Ti2Pd2SnGe (space group Pm)
functional: r2SCAN shifted to the HSE06 gap
n (λ = 589 nm, E at 32° to c): 5.69
RI at 589 nm (vibration direction 13° from a): 5.84
n_b(589 nm): 5.92

orthorhombic PtPd (space group Pmmn, orthorhombic)
functional: r2SCAN
average QTAIM atomic volume of Pd: 14.3 Å^3
average QTAIM atomic volume of Pt: 16.0 Å^3

tetragonal Mg₅LaSr₄ (space group P4/mmm, tetragonal)
functional: r2SCAN
worst-axis resistivity scaling figure of merit ρ_0 × λ: 29.6 ×10⁻¹⁶ Ω m²
spin polarization P of the electric current: -2 %

orthorhombic Ga₆Cu₆Zr (space group Immm, orthorhombic)
functional: r2SCAN
worst-axis resistivity scaling figure of merit ρ_0 × λ: 17.6 ×10⁻¹⁶ Ω m²

rhombohedral CrC₃N₃H₆S₆ (space group R3̄, rhombohedral)
functional: r2SCAN+rVV10
hole effective mass in the ab plane: 2.9 m_e
hole mass parallel to the c-axis: 7.0 m_e

orthorhombic Rh₂RuSc₃Ge₃ (space group Amm2, orthorhombic)
functional: r2SCAN
real part of the relative permittivity at 633 nm: 5.3
imaginary part of the relative permittivity at 633 nm: 13

YBiO2Br2 (space group P4mm)
functional: r2SCAN+rVV10 shifted to the HSE06 gap
static refractive index n(0): 2.24
high-frequency relative permittivity: 5.00
RI at 589 nm: 2.31
optical anisotropy Δn in the long-wavelength limit: 0.127
Δn at 589 nm: 0.142
V-number: 22

Ba2MgAu4Si3 (space group P-4m2)
functional: r2SCAN
CIELAB lightness L*: 79
color coordinate a*: -4
colour coordinate b*: 5
C*: 6